First-principles data

According to r2SCAN, FeCoP2 (Pmn21) has an interband ε2 (0.5 eV) of 3.0, an interband ε2 (0.75 eV) of 8.0, an interband ε2 (1 eV) of 14, an interband ε2 (1.25 eV) of 19, an interband ε2 (1.5 eV) of 15 and an interband ε2 (2 eV) of 22. At the r2SCAN level, Pt5Cu3 (P1) shows an interband ε2 (3 eV) of 12 and an interband ε2 (5 eV) of 5.1. According to r2SCAN, TiMn2Co (F-43m, #216) has an interband ε2 (3 eV) of 19 and an interband ε2 (5 eV) of 9.0. According to r2SCAN, Y5Ga2Sb (I4/mcm, #140) has an interband ε2 (3 eV) of 9.7 and an interband ε2 (5 eV) of 7.7. According to r2SCAN, YNiZn4 (Pmma, #51) has an interband ε2 (0.5 eV) of 96, an interband ε2 (0.75 eV) of 55, an interband ε2 (1 eV) of 39, an interband ε2 (1.25 eV) of 26, an interband ε2 (1.5 eV) of 18 and an interband ε2 (2 eV) of 16. According to r2SCAN, V2FeRu (P4/mmm, #123) has an interband ε2 (3 eV) of 32 and an interband ε2 (5 eV) of 11. According to r2SCAN, TiPd6Au (P4/mmm) has an interband ε2 (3 eV) of 15 and an interband ε2 (5 eV) of 5.4. According to r2SCAN, TiPd9Sn2 (P4/mmm, #123) has an interband ε2 (3 eV) of 17 and an interband ε2 (5 eV) of 5.7.